Simulation summary

Ba3ZnO4 [R-3c], neutral Ba vacancy, 32-atom cell, from the pure elements | PET-OMat-S (machine-learned potential) | E_form 6.20 eV
IrMg₄RhSn₂ [P6̄m2, no. 187], neutral Rh-on-Mg antisite (Rh_Mg) (next to 1 Ir, 4 Mg, 3 Rh and 3 Sn), relative to the pure elements, supercell of 32 atoms | r2SCAN+SOC (remark: doubtful: it includes the strain energy of another functional's geometry) | E_form 0.44 eV